- BaScTe3 [C2/m]: PET-OMAD-S+D3(BJ) (machine-learned potential) heat of formation -1.20 eV per atom
- ordered Sn0.3Ge0.1Si0.6 [Cm, monoclinic], substitutional P on the Si site (P_Si) (site 3 of 6), 1 in every 18 substituted: HSE06 hybrid DFT calculated HOMO-LUMO energy gap ΔEHL 0.000 eV
- Ta3Pd2 [I4/mmm, tetragonal]: r2SCAN+SOC (remark: doubtful: it includes the strain energy of another functional's geometry) heat of formation -0.31 eV per atom
- Ca2Pd3Ag [P63/mmc], neutral Pd vacancy, 36-atom cell: SOGGA11 near-Fermi-level density of states (DOS, window half-width ≈ 0.4 eV) 0.412 states/eV per atom
- (11-20)-oriented IrCo2Ni surface [P-6m2, hexagonal], 7.8 Å thick film: r2SCAN meta-GGA near-Fermi-level density of states (DOS, window half-width ≈ 0.2 eV) 0.906 states/eV per atom, near-EF spin polarization -62.81 %, maximum site-projected spin moment 2.192 μ_B
- Hf2Ti5N7 [R-3m, rhombohedral], substitutional Pb on the Ti site (Pb_Ti) (site 3 of 3), 20% Pb doping: r2SCAN+SOC near-Fermi-level density of states (DOS, window half-width ≈ 0.4 eV) 0.283 states/eV per atom
- Rb2PbTe2 [Ibam], neutral Rb vacancy, 30-atom cell, from the pure elements: r2SCAN+rVV10 (remark: doubtful: it includes the strain energy of another functional's geometry) formation enthalpy 2.57 eV
- (100)-oriented LaRhSiN surface [P4/nmm, tetragonal], 4.0 Å thick film: r2SCAN+SOC work function Φ 3.08 eV
- SrCa2Zn2 [I4/mmm], (100) surface, 4.9 Å film: DFT (PBEsol) near-Fermi-level density of states (DOS, window half-width ≈ 0.2 eV) 0.734 states/eV per atom
- Fe5Ga [Cmmm, orthorhombic]: r2SCAN+SOC magnetic moment 2.17 μB/atom
- PdAu2Ag5 [Pbam, orthorhombic], neutral antisite Pd on the Au sublattice (Pd_Au), 32-atom supercell, elemental reference states: DFT-LDA (remark: doubtful: it includes the strain energy of another functional's geometry) formation enthalpy 0.17 eV
- (100)-oriented AuGa surface [Pnma, orthorhombic], 9.1 Å thick film: PBEsol+D3 (remark: doubtful: it includes the strain energy of another functional's geometry) specific surface energy 1.50 J m⁻²
- (110)-oriented YSc2Al surface [P4mm, tetragonal], 7.0 Å thick film: DFT (PBEsol) near-Fermi-level density of states (DOS, window half-width ≈ 0.2 eV) 1.520 states/eV per atom
- (10-10)-oriented PdPtSb2 surface [P-3m1, trigonal], 10.7 Å thick film: HSE06 hybrid DFT (remark: doubtful: it includes the strain energy of another functional's geometry) specific surface energy 0.72 J m⁻²
- (001)-oriented aragonite calcium carbonate surface [Pnma, orthorhombic], 7.9 Å thick film: r2SCAN meta-GGA specific surface energy 0.72 J m⁻²; vs experiment: CaCO3 (R-3c): surface energy 0.23 J/m² (single crystal, solid-vapour)
- MgTaRh2 [P4/mmm, tetragonal], substitutional Nb on the Ta site (Nb_Ta), 1 in every 8 substituted: DFT (PBEsol) cell parameter a 3.026 Å, length of lattice vector c 6.671 Å, doped-site bond distance d_avg, averaged over the 8 nearest neighbours 2.755 Å, change in average atomic volume -0.365 %
- YbZnPb [P63mc]: DFT (PBEsol) heat of formation -0.39 eV per atom
- (100)-oriented Ba2Au2Sn surface [Immm, orthorhombic], 7.1 Å thick film: r2SCAN meta-GGA specific surface energy 0.60 J m⁻²
- (100)-oriented BaCo2Ge2 surface [I4/mmm, tetragonal], 4.0 Å thick film: PBEsol+SOC (remark: doubtful) work function Φ 4.57 eV
- Ag5Al2 [I4/mmm], (110) surface, 4.3 Å film: HSE06 hybrid DFT (remark: doubtful: it includes the strain energy of another functional's geometry) specific surface energy 0.94 J m⁻²
- TlNO2 (thallous nitrite) [P3121, trigonal]: HSE06 hybrid DFT volume per atom 17.6 Å³/atom
- (111)-oriented Cs2BiF6 surface [Fm-3m, cubic], 16.1 Å thick film: r2SCAN meta-GGA specific surface energy 0.07 J m⁻²
- KRb3Cd2Cl4Br4 [Amm2, orthorhombic]: vdW-DF-cx (remark: doubtful: it includes the strain energy of another functional's geometry) E_mix (ref. Rb2CdCl2Br2 and K2CdCl2Br2, both I4/mmm) 0.611 meV/atom
- Cs4AlGa3H8 [Cm, monoclinic]: r2SCAN meta-GGA crystallographic density Dx 3.527 g/cm³, cell parameter a 12.19 Å, cell parameter along the b axis 9.451 Å, length of lattice vector c 7.039 Å, angle β between the conventional lattice vectors a and c 115.7 deg, avg. distance from Al to its 2 NNs 1.665 Å